DFT results

Within HSE, the neutral Ta vacancy (VTa) in TaAl (P63/mmc) (36-atom supercell) is found to have a mean density of states in a window of roughly ±0.4 eV centred on E_F of 0.422 states/eV per atom. Within r2SCAN+D3(BJ)-ATM, Mg3Y3Cu2Ga (P-62m) is found to have a mean density of states in a window of roughly ±0.4 eV centred on E_F of 0.672 states/eV per atom. Within GGA-PBEsol, the (100) surface of SrIr2Si2 (P4/nmm) (4.1 Å film) is found to have a surface formation energy of 1.5 J/m^2. Within MS-PBEl, a neutral Tl interstitial in Cs4TlCl5 (I4) (40-atom cell) is found to have a calculated maximum bandgap in the neighbourhood of the Fermi energy of 2.514 eV and a calculated energy gap between occupied and unoccupied states of 0.839 eV. Within HSE, a (100) slab of Ag2GeS3 (Imm2) (t_film = 3.8 Å) is found to have a surface formation energy of 0.2 J/m^2. Mg2AgGaS4 (I-42m) was studied in SevenNet-0 (machine-learned potential), where its lowest Γ-point phonon frequency excluding acoustic modes (imaginary reported as negative) equals 65.82 1/cm. Within PET-OMat-S (machine-learned potential), V substituting for Ti in ScTiNi (P-62m) (1 in 9) is found to have a substitution energy of 0.5 eV. Within HSE, a neutral Si interstitial (Si_i) in HfCoSi (Pnma) (24-atom supercell, referenced to the pure elements) (remark: doubtful: it includes the strain energy of another functional's geometry) is found to have a defect formation energy of 2.4 eV. Within GGA-PBEsol, Sn substituting for In (SnIn) (next to 4 In and 8 Ti) in Ti5In3 (Cmmm) (1 in every 12 substituted) is found to have a substitution energy of -0.3 eV. Within r²SCAN, Hg substituting for In (HgIn) (site 1 of 4) in In4GaAl2N7 (Cm) (1 in every 8 substituted) is found to have a substitution energy of 3.6 eV. A nanosheet of CoFCl (P21/m) (1 ML) was studied in r2SCAN+rVV10, where its ⟨d_NN⟩ equals 2.150 Å, its thickness excluding van der Waals radii equals 2.890 Å, its lattice parameter along the a axis equals 3.350 Å and its lattice constant b equals 5.583 Å. Within rVV10, a nanosheet of CaSn2S5 (Pmmn) (3L) is found to have a VBM depth below vacuum of 6.4 eV. Within GGA-PBEsol, a (100) slab of PdCu3 (I4/mmm) (t_film = 9.2 Å) is found to have a surface formation energy of 1.8 J/m^2. A (001) slab of Pd2In (Pnma) (t_film = 8.2 Å) was studied in HSE12s, where its mean density of states in a window of roughly ±0.2 eV centred on E_F equals 0.278 states/eV per atom. A (010) slab of In4Sn5 (C2/m) (t_film = 7.2 Å) was studied in HSE (remark: doubtful: it includes the strain energy of another functional's geometry), where its surface formation energy equals 0.3 J/m^2. Within r²SCAN, MgHfNiCu (F-43m) is found to have a mean density of states in a window of roughly ±0.4 eV centred on E_F of 0.616 states/eV per atom. Within r2SCAN+D3(BJ), LaAuSi (P-6m2) (remark: doubtful: it includes the strain energy of another functional's geometry) is found to have a ΔH_f of -0.9 eV per atom. Within GGA-PBEsol, a (010) slab of FePd3Cu (Cmcm) (t_film = 8.9 Å) is found to have a net magnetization of 0.8 μ_B/atom. Within r²SCAN, the neutral N vacancy (VN) (site 5 of 7) in ScGa3Al3N7 (Cm) (42-atom supercell) is found to have a net spin magnetic moment per cell of 1 μB and a highest spin moment of any atom of 0.104 μB. As substituting for S (AsS) (site 5 of 5) in ordered SnS1.25Se0.25Te0.5 (Pm) (1 in every 10 substituted) was studied in PET-MAD-S 1.6 (machine-learned potential) (remark: doubtful: it includes the strain energy of another functional's geometry), where its substitution energy equals 1.1 eV. IrNiO4 (I41md) was studied in HSE (remark: doubtful: it includes the strain energy of another functional's geometry), where its ΔH_f equals -0.8 eV per atom. Sb substituting for S (3-fold site) in Ba2LaCu5S6 (C2/m) (1 in 12) was studied in HSE (remark: doubtful: it includes the strain energy of another functional's geometry), where its substitution energy equals 2.6 eV. Zn substituting for Mg in Mg2CuAlSe4 (I-42m) (1 in 8) was studied in GGA-PBEsol, where its substitution energy equals 1.1 eV. CsRbPdSe2 (Imm2) was studied in PET-OMAD-S (machine-learned potential), where its V/N equals 30 Å^3/atom.